{"formula": "transition structure for the gas-phase insertion reaction between WF6 and GeH2 to give W(GeH2F)F5", "case": "singlet path, step 1 of 2", "xc": "ωB97X-D3(BJ)", "imaginary frequency magnitude [cm-1]": 133, "sum of Hirshfeld charges on the atoms of the first reactant [e]": 0.06}
{"formula": "the transition state of the gas-phase protolysis Ir(CH2CHCHCH2)Cp + CH3OH → Ir(CH2CHCHCH2)(CH3O) + CpH", "case": "singlet path", "xc": "ωB97X-D3(BJ)", "imaginary frequency magnitude [cm-1]": 1290, "sum of Hirshfeld charges on the atoms of the first reactant [e]": -0.02}
{"formula": "the transition state of the gas-phase protolysis Pt(CH2CHCH2)2 + HI → Pt(CH2CHCH2)I + CH3CHCH2", "case": "singlet path, step 1 of 2", "xc": "ωB97X-D3(BJ)", "imaginary frequency magnitude [cm-1]": 157, "platinum–hydrogen interatomic distance for the additional bond joining the reactants [Å]": 1.64, "Mayer bond order of the additional Pt–H bond between the two reactants": 0.48, "sum of Hirshfeld charges on the atoms of the first reactant [e]": 0.20}
{"formula": "transition state of the gas-phase ligand exchange Mo(CH2CHCH2)4 + SiH3N(CH3)2 → Mo(CH2CHCH2)3(N(CH3)2) + SiH3CH2CHCH2", "case": "singlet path", "xc": "ωB97X-D3(BJ)", "imaginary frequency magnitude [cm-1]": 192, "sum of Hirshfeld charges on the atoms of the first reactant [e]": 0.11}
{"formula": "gas-phase protonolysis TS for WCl5 + CH3CH2OH → W(CH3CH2O)Cl4 + HCl", "case": "doublet path", "xc": "ωB97X-D3(BJ)", "imaginary frequency magnitude [cm-1]": 879, "sum of Hirshfeld charges on the atoms of the first reactant [e]": -0.12, "excess of spin-up over spin-down electrons on the first reactant's atoms": 1.00}
{"formula": "proton-transfer transition state of the gas-phase ligand exchange HfCl4 + CH3CH(CH3)OH → Hf(CH3CH(CH3)O)Cl3 + HCl", "case": "singlet path", "xc": "ωB97X-D3(BJ)", "imaginary frequency magnitude [cm-1]": 338, "sum of Hirshfeld charges on the atoms of the first reactant [e]": -0.05}
{"formula": "TS of the gas-phase ligand exchange Hf(CH3O)4 + SiH3N(CH3)2 → Hf(N(CH3)2)(CH3O)3 + SiH3OCH3", "case": "singlet path", "xc": "ωB97X-D3(BJ)", "imaginary frequency magnitude [cm-1]": 45, "sum of Hirshfeld charges on the atoms of the first reactant [e]": 0.03}
{"formula": "transition state of the gas-phase abstraction Zr(N(CH3)2)4 + CH3 → Zr(CH3NCH2)(N(CH3)2)3 + CH4", "case": "doublet path", "xc": "ωB97X-D3(BJ)", "imaginary frequency magnitude [cm-1]": 1467, "sum of Hirshfeld charges on the atoms of the first reactant [e]": 0.06, "excess of spin-up over spin-down electrons on the first reactant's atoms": 0.45}